DFT results

At the LDA level, Rh4Cu5 (space group I4/mmm) shows a formation energy per atom of 0.1 eV atom⁻¹.